First-principles data

Formula & Case & Theory & Remark & Result \\
\hline
a-Al$_{2}$O$_{3}$ with an OH site density of 7.2 sites/nm² & reaction O-H* + Mo(PhEt)2 → O-Mo(PhEt)(PhEt·H)* (Mo(PhEt)2 = bis(ethylbenzene)molybdenum) at a full inhibitor layer of (dimethylamino)trimethylsilane (bound by SiMe3(NMe2) + H* → SiC3H9* + C2H7N; 2.7 per nm²), 1.11 nm² cell, gas at 10 Pa & transition-state theory on r2SCAN+rVV10 & not checked against measurements; a spectator ligand has slipped on or left its metal; crowded by its periodic images; one patch of a glass that a learned potential made; the slab has a lower form; with estimated vibrations & Arrhenius activation energy of the reaction from the adsorbed state (250 °C) 4.22 eV; log10 of the prefactor of the reaction from the adsorbed state in s⁻¹ (250 °C) 12.2; log10 of the rate constant of the reaction from the adsorbed state in s⁻¹ (250 °C) -28.5; log10 of the forward rate per site in s⁻¹, ignoring the reverse reaction (250 °C) -35.8 \\
bare Cu(111) surface & reaction Mo(MeCp)(CO)2(NO) → O* + C8H7MoNO2* (Mo(MeCp)(CO)2(NO) = dicarbonyl(methylcyclopentadienyl)(nitrosyl)molybdenum), 0.88 nm² cell, gas at 10 Pa & transition-state theory on optB88-vdW//r2SCAN+rVV10 & r2SCAN+rVV10 missed its lab check on sticking probabilities; with estimated vibrations & Arrhenius activation energy of the reaction from the adsorbed state (250 °C) 0.75 eV; log10 of the rate constant of the reaction from the adsorbed state in s⁻¹ (250 °C) 5.2; log10 of the reverse rate constant in s⁻¹ (250 °C) -3.1; log10 of the reaction probability per collision (250 °C) -5.9 \\
a-HfO$_{2}$ with an OH site density of 6.7 sites/nm² & reaction HfCl4 → HfCl3* + Cl* at a full inhibitor layer of (dimethylamino)trimethylsilane (bound by SiMe3(NMe2) + H* → SiC3H9* + C2H7N; 2.5 per nm²), 1.19 nm² cell, gas at 10 Pa & transition-state theory on optB88-vdW//r2SCAN+rVV10 & not checked against measurements; a higher saddle may lie on the way; from a constrained structure, not a true saddle; one patch of a glass that a learned potential made; with estimated vibrations & Arrhenius activation energy of the reaction from the adsorbed state (250 °C) 0.42 eV; log10 of the rate constant of the reaction from the adsorbed state in s⁻¹ (250 °C) 9.4; log10 of the reverse rate constant in s⁻¹ (250 °C) 9.0; log10 of the forward rate per site in s⁻¹, ignoring the reverse reaction (250 °C) 4.1 \\
bare TiN(100) surface & reaction Hf(NMe2)4 → C8H23HfN4* + H* (by C-H scission, on the surface's metal atoms; Hf(NMe2)4 = tetrakis(dimethylamido)hafnium), 1.16 nm² cell, gas at 10 Pa & transition-state theory on rev-vdW-DF2//r2SCAN+rVV10 & this method missed its lab check on sticking probabilities; crowded by its periodic images & Arrhenius activation energy of the reaction from the adsorbed state (250 °C) 0.86 eV; log10 of the rate constant of the reaction from the adsorbed state in s⁻¹ (250 °C) 4.0; log10 of the reverse rate constant in s⁻¹ (250 °C) 6.8; log10 of the reaction probability per collision (250 °C) 0.0 \\
a-SiO$_{2}$ with an OH site density of 4.1 sites/nm² & reaction Ru(acac)2(CO)2 → Ru(acac)2(CO)* + CO (Ru(acac)2(CO)2 = bis(acetylacetonato)dicarbonylruthenium) at a full inhibitor layer of acetic acid (bound by AcOH + OH* → C2H3O2* + H2O; 3.4 per nm²), 1.45 nm² cell, gas at 10 Pa & transition-state theory on ωB97M-V//r2SCAN+rVV10 & not checked against measurements; an unconfirmed saddle; crowded by its periodic images; one patch of a glass that a learned potential made; the slab has a lower form; with estimated vibrations & Arrhenius activation energy of the reaction from the adsorbed state (250 °C) 1.73 eV; log10 of the rate constant of the reaction from the adsorbed state in s⁻¹ (250 °C) -5.7 \\
bare Ru(0001) surface & reaction [C4H9S]* + Ru(C6H6)(chd) → [C4H9S]Ru(C6H6)* + chd (Ru(C6H6)(chd) = (benzene)(1,3-cyclohexadiene)ruthenium) at a full inhibitor layer of butanethiol (bound by BuSH → C4H9S* + ½ H2; 5.7 per nm²), 1.57 nm² cell, gas at 10 Pa & transition-state theory on r2SCAN+rVV10 & not checked against measurements; from a constrained structure, not a true saddle; with estimated vibrations & Arrhenius activation energy of the reaction from the adsorbed state (250 °C) 6.79 eV; log10 of the prefactor of the reaction from the adsorbed state in s⁻¹ (250 °C) 12.9; log10 of the rate constant of the reaction from the adsorbed state in s⁻¹ (250 °C) -52.6; log10 of the reaction probability per collision (250 °C) -66.2 \\
bare Co(0001) & reaction Ru(dmbd)(CO)3 → C9H9O3Ru* + H* (by C-H scission; Ru(dmbd)(CO)3 = tricarbonyl(2,3-dimethylbutadiene)ruthenium), 0.84 nm² cell, gas at 10 Pa & transition-state theory on optB88-vdW//r2SCAN+rVV10 & r2SCAN+rVV10 missed its lab check on sticking probabilities; crowded by its periodic images; with estimated vibrations & Arrhenius activation energy of the reaction from the adsorbed state (250 °C) 0.52 eV; log10 of the rate constant of the reaction from the adsorbed state in s⁻¹ (250 °C) 8.3; log10 of the reverse rate constant in s⁻¹ (250 °C) 7.6; log10 of the reaction probability per collision (250 °C) 0.0 \\
(0001) face of beta-Si$_{3}$N$_{4}$ carrying 6.0 silicon-hydrogen bonds and 6.0 NH groups per square nanometre & reaction Si-H* + SiMe3(NMe2) → Si-NMe2* + SiHMe3 (SiMe3(NMe2) = (dimethylamino)trimethylsilane), 1.50 nm² cell, gas at 10 Pa & transition-state theory on rev-vdW-DF2//r2SCAN+rVV10 & this method missed its lab check on sticking probabilities; with estimated vibrations & Arrhenius activation energy of the reaction from the adsorbed state (250 °C) 2.18 eV; log10 of the rate constant of the reaction from the adsorbed state in s⁻¹ (250 °C) -10.7; log10 of the reverse rate constant in s⁻¹ (250 °C) -7.5; log10 of the reaction probability per collision (250 °C) -24.3 \\
bare Mo(110) & reaction Ru(EtCp)2 → C14H17Ru* + H* (by C-H scission; Ru(EtCp)2 = bis(ethylcyclopentadienyl)ruthenium) at a full inhibitor layer of butanal (bound by butanal → C4H7O* + ½ H2; 5.9 per nm²), 1.54 nm² cell, gas at 10 Pa & transition-state theory on rev-vdW-DF2//r2SCAN+rVV10 & not checked against measurements; a higher saddle may lie on the way; the inhibitors move aside, over an unknown barrier; with estimated vibrations & Arrhenius activation energy of the reaction from the adsorbed state (250 °C) 2.85 eV; log10 of the rate constant of the reaction from the adsorbed state in s⁻¹ (250 °C) -14.6; log10 of the reverse rate constant in s⁻¹ (250 °C) 7.6; log10 of the reaction probability per collision (250 °C) -28.7 \\
bare W(110) surface & reaction AlCl3 → AlCl2* + Cl* at a full inhibitor layer of butanethiol (bound by BuSH → C4H9* + S* + ½ H2; 2.7 per nm²), 1.48 nm² cell, gas at 10 Pa & transition-state theory on optB88-vdW//r2SCAN+rVV10 & not checked against measurements; an unconfirmed saddle; the inhibitors move aside, over an unknown barrier; with estimated vibrations & Arrhenius activation energy of the reaction from the adsorbed state (250 °C) 0.37 eV; log10 of the rate constant of the reaction from the adsorbed state in s⁻¹ (250 °C) 9.6; log10 of the reverse rate constant in s⁻¹ (250 °C) 8.5; log10 of the forward rate per site in s⁻¹, ignoring the reverse reaction (250 °C) 4.3 \\
(0001) face of 4H-SiC with a single OH on every outermost silicon & reaction O-H* + MoF6 → O-MoF5* + HF, 0.98 nm² cell, gas at 10 Pa & transition-state theory on optB88-vdW//r2SCAN+rVV10 & r2SCAN+rVV10 missed its lab check on sticking probabilities; a higher saddle may lie on the way; an electron probably moves on adsorption; on the hexagonally stacked one of this polytype's two terraces & Arrhenius activation energy of the reaction from the adsorbed state (250 °C) 0.30 eV; log10 of the rate constant of the reaction from the adsorbed state in s⁻¹ (250 °C) 7.0 \\
hydroxylated ($\bar{1}$11) surface of monoclinic ZrO$_{2}$, with 4.5 bridging OH groups per nm² & reaction O-H* + Ru(EtCp)2 → O-Ru(EtCp)* + EtCpH (Ru(EtCp)2 = bis(ethylcyclopentadienyl)ruthenium) at a full inhibitor layer of (dimethylamino)trimethylsilane (bound by SiMe3(NMe2) + H* → SiC3H9* + C2H7N; 3.0 per nm²), less one molecule per cell,, 1.33 nm² cell, gas at 10 Pa & transition-state theory on rev-vdW-DF2//r2SCAN+rVV10 & not checked against measurements; with estimated vibrations & Arrhenius activation energy of the reaction from the adsorbed state (250 °C) 2.98 eV; log10 of the rate constant of the reaction from the adsorbed state in s⁻¹ (250 °C) -16.2; log10 of the reverse rate constant in s⁻¹ (250 °C) 7.0; log10 of the reaction probability per collision (250 °C) -27.8 \\